We ran DFT-HSE06 on a neutral Zr_Ga center in Zr4CoGa in P4/mcc, No. 124 (24-atom supercell) and found that its N(E) within ~0.4 eV of E_F is 0.904 states/eV per atom.